First-principles data

Q: What does r2SCAN meta-GGA give for YbRh$_2$Ge$_2$(103) surface (I4/mmm) (Rh termination above Ge)?
A: The surface energy per unit area is 1.33 J m-2.

Q: What does r2SCAN meta-GGA give for the (10-11) surface of CaMgPt2Si2 (P-3m1) (ending in half a plane of Mg over Pt)?
A: The surface energy per unit area is 1.24 J m-2.

Q: What does r2SCAN meta-GGA give for the (101) surface of scheelite-type SrMoO4 (I41/a) (ending in O over O, Mo and O)?
A: The surface energy per unit area is 0.77 J m-2.

Task: estimate the r2SCAN+rVV10 result for the (010) surface of InAl2Sb3 (Cc) (ending in InAlSb2 over Al2Sb2).
Answer: surface energy per unit area 0.66 J m-2

Task: estimate the r2SCAN meta-GGA result for AgPtGaO$_4$(001) surface (Imma) (half a plane of Ga termination above 2 O).
Answer: surface energy per unit area 1.64 J m-2

Task: estimate the r2SCAN meta-GGA result for ZnInGaO$_4$(010) surface (Cmcm) (half a plane of In$_2$O$_4$ termination above ZnGa).
Answer: surface energy per unit area 1.30 J m-2

Task: estimate the r2SCAN meta-GGA result for anti-ThCr2Si2-type La$_2$BiO$_2$(001) surface (half a plane of Bi termination above La).
Answer: surface energy per unit area 0.99 J m-2

Q: What does r2SCAN meta-GGA give for Mo$_2$N(010) surface (Pmmn) (Mo$_2$N termination above Mo$_2$N)?
A: The surface energy per unit area is 2.70 J m-2.